Formula  Space group  Case  Functional  Remark  Calculated bandgap energy [eV]  experiment
MgBa3Te2S3  P6_3/mcm  -  HSE  -  0.00  -
Nd4Ga2O9  P21/c  -  HSE  4f levels left out  5.21  -
SnPrNaSe3  P3m1  start: r²SCAN  GW (G0W0@r²SCAN)  4f levels left out  2.18  -
PtZn2Si  I41/amd  -  r²SCANh  -  0.25  -
Ir3CdO8  Cmmm  -  r²SCAN  -  0.00  -
HgTa2C  P6_3/mmc  -  r²SCAN  -  0.00  -
TiGe3Se6  R3  -  r²SCAN+rVV10  -  0.56  -
AlIrSi6  R-3  -  HSE  -  0.00  -
Al5Mg6CsTe14  P1  -  GW (G0W0@r²SCAN)  -  3.63  -
Rh7As5Se11  R3  -  r²SCAN  -  0.82  -
defect chalcopyrite cadmium thioaluminate  I-4  -  G0W0 with spin-orbit coupling  -  4.68  band gap = 4.2 eV (tetragonal, approximate)
indium arsenide (InAs)  R3m  -  G0W0 with spin-orbit coupling  -  0.26  InAs (phase not stated): band gap = 0.36 eV (direct, approximate value)
mercurous tungstate (Hg2WO4)  C2/c  -  DD-r²SCANH with spin-orbit coupling  -  3.46  -
SnGeSi4  P-3m1  -  HSE  -  0.54  -
SnIn3ZnN5  P2_1  -  HSE  -  0.95  -
potassium dithioferrate (KFeS2)  C2/c  -  HSE  -  2.47  band gap = 0.35 eV
Ga2ZnGeP4  I-42m  -  evGW0  -  2.25  -
PbCs2Ge  I-42d  -  r²SCAN  -  0.93  -
BaGeSi  Pmn2_1  -  DD-RSH-CAM with spin-orbit coupling  -  1.12  -
BiNi2Hf2KSb2  P3m1  -  HSE  -  0.14  -
Li5Al10Nb3V2N20  P21  -  HSE  -  2.86  -
BaGe2PN5  P212121  -  r²SCAN+rVV10  -  2.87  -
ordered TlGa0.5Al0.5Te2  I-42m  -  HSE  -  0.96  -
Y4C7  P21/c  -  HSE  -  1.19  -